First-principles data

r2SCAN with HSE06 band edges gives a nickel germanide/germanium(111) Schottky contact a Schottky barrier height for electrons of 0.657 eV and a Schottky barrier height for holes of -0.00464 eV. When NiGe on Ge is measured, the Schottky barrier for electrons is 0.5 eV (single crystal, (100) face, n-type, apparent barrier, ideality factor 1.49, I-V) and the Schottky barrier for holes is 0.1 eV (film, 298 K, no sulfur segregation, approximate, I-V thermionic emission).

HSE06 with r2SCAN's spin-orbit shift predicts that the indium monoselenide/PtTeSe vdW heterojunction has a calculated band gap of PtTeSe of 1.13 eV and a calculated band gap of InSe of 2.39 eV.

r2SCAN+rVV10 gives a film of platinum(001) on lanthanum indate (100) an equilibrium interfacial distance d<sub>0</sub> of 1.88 Å.

r2SCAN+rVV10 with HSE06 band edges gives dysprosium(10-11) on top of silver aluminum selenide (101) (remark: this method failed a lab check: a barrier's change between two metals on one substrate; 4f levels left out) a Schottky barrier height for electrons of 0.448 eV and a Schottky barrier height for holes of 1.86 eV.

r2SCAN gives Bi<sub>4</sub>Pd<sub>4</sub>Zr<sub>3</sub> in I-42m a volume of 24.3 Å³/atom.

r2SCAN+rVV10 predicts that InAl3P4 in P-43m has a volume of 21.6 Å³/atom.

r2SCAN+rVV10 with HSE06 band edges gives MgB<sub>9</sub>N(0001) deposited on hexagonal molybdenum disulfide (0001) a VBO (MgB<sub>9</sub>N − MoS<sub>2</sub>) of 0.0384 eV and a CBO (MgB<sub>9</sub>N − MoS<sub>2</sub>) of 0.946 eV.

dielectric-dependent PBE0 predicts that amorphous Ta0.7Sc0.3O1.6N0.4 on GaN (remark: a learned potential made the glass) has a calculated band-gap energy of the gate insulator of 4.54 eV.

r2SCAN+rVV10 with HSE06 band edges gives P63/mmc Ti(0001) on I-4 BPO4(100) (remark: this method failed a lab check: a barrier's change between two metals on one substrate) a Schottky barrier height for electrons of 3.31 eV and a Schottky barrier height for holes of 6.33 eV.

r2SCAN+rVV10 predicts that the CaCd<sub>2</sub>P<sub>2</sub>(10-11)/copper indium sulfide (101) interface has an ideal work of separation of 0.610 J m-2, a shortest interfacial contact distance of 2.25 Å and a dipole-induced potential shift at the interface of -0.791 eV.

r2SCAN+rVV10 gives P-3m1 ZrSe2(0001) on Pm-3m CsPbCl3(110) an ideal work of separation of 0.189 J m-2, a shortest interfacial contact distance of 3.26 Å and a dipole-induced potential shift at the interface of -0.357 eV.

r2SCAN+rVV10 predicts that the Bi<sub>2</sub>Te<sub>2</sub>S(0001)/tetragonal hafnium oxide (101) interface has an ideal work of separation of 0.321 J m-2, a shortest interfacial contact distance of 3.23 Å and a dipole-induced potential shift at the interface of -0.210 eV.

r2SCAN+rVV10 with HSE06 band edges predicts that potassium cuprate(III) (010) deposited on barium stannate (100), coincidence cell 2 has a VBO (KCuO<sub>2</sub> − BaSnO<sub>3</sub>) of -0.346 eV and a CBO (KCuO<sub>2</sub> − BaSnO<sub>3</sub>) of 0.0124 eV.

r2SCAN+rVV10 predicts that the silicon(100)/sodium azide (01-12) interface has an ideal work of separation of 0.540 J m-2, a shortest interfacial contact distance of 1.93 Å and a dipole-induced potential shift at the interface of 2.37 eV.

r2SCAN with HSE06 band edges predicts that a cobalt disilicide/indium arsenide (110) Schottky contact (remark: this method failed a lab check: a barrier's change between two contacts on one III–V crystal; this method failed a lab check: a barrier's change between two nitrides or other such compounds on Si or Ge) has a Schottky barrier height for electrons of -0.410 eV and a Schottky barrier height for holes of 0.659 eV.

r2SCAN predicts that Ti2NbO6 in P-31m has a net magnetization of 0.11 Bohr magnetons per atom.

HSE06 + SOC predicts that the Si<sub>0.15625</sub>Ge<sub>0.71875</sub>Sn<sub>0.125</sub>/Si<sub>1−x</sub>Ge<sub>x</sub> (x = 0.71875) heterojunction, (001) orientation, at the in-plane lattice constant of Ge has a VBO (Si<sub>0.15625</sub>Ge<sub>0.71875</sub>Sn<sub>0.125</sub> − Si<sub>0.28125</sub>Ge<sub>0.71875</sub>) of 0.279 eV and a calculated band gap of Si<sub>0.28125</sub>Ge<sub>0.71875</sub> of 0.774 eV.

r2SCAN+rVV10 gives Pnma PtSi(101) on Pm-3m ScPt(110) an ideal work of separation of 2.96 J m-2, a shortest interfacial contact distance of 2.44 Å and a ΔΦ (PtSi relative to ScPt) of 1.46 eV.

r2SCAN+rVV10 with HSE06 band edges gives I4/mcm Zr2Si(101) on P63mc AlN(10-10) (remark: this method failed a lab check: a barrier's change between two metals on one substrate) a Schottky barrier height for electrons of 2.50 eV and a Schottky barrier height for holes of 3.14 eV.

r2SCAN with HSE06 band edges predicts that Ti3Co on amorphous HfO2 (remark: a learned potential made the glass; doubtful) has a Schottky barrier height for holes of 4.33 eV.

r2SCAN+rVV10 with HSE06 band edges predicts that gold(I) iodide (001) deposited on aluminum phosphide (110) has a VBO (AuI − AlP) of 0.962 eV and a CBO (AuI − AlP) of 0.799 eV.

HSE06 + SOC gives the Zn<sub>x</sub>Cd<sub>1−x</sub>Se (x = 0.4375)/Cd<sub>x</sub>Mg<sub>1−x</sub>Se (x = 0.25) heterojunction, (001) orientation, at the in-plane lattice constant of Zn<sub>0.375</sub>Cd<sub>0.625</sub>Se a CBO (Cd<sub>0.25</sub>Mg<sub>0.75</sub>Se − Zn<sub>0.4375</sub>Cd<sub>0.5625</sub>Se) of 0.621 eV, a VBO (Zn<sub>0.4375</sub>Cd<sub>0.5625</sub>Se − Cd<sub>0.25</sub>Mg<sub>0.75</sub>Se) of 0.571 eV, a calculated band gap of Zn<sub>0.4375</sub>Cd<sub>0.5625</sub>Se of 1.67 eV and a calculated band gap of Cd<sub>0.25</sub>Mg<sub>0.75</sub>Se of 2.86 eV.

r2SCAN+rVV10 predicts that the CoGa(110)/SrTiN<sub>2</sub>(001) interface has a shortest interfacial contact distance of 3.20 Å and a dipole-induced potential shift at the interface of 2.23 eV.

r2SCAN+rVV10 gives the calcium titanate (100)/silicon carbide (110) (F-43m) interface an ideal work of separation of 3.08 J m-2, a shortest interfacial contact distance of 1.67 Å and a dipole-induced potential shift at the interface of -1.85 eV.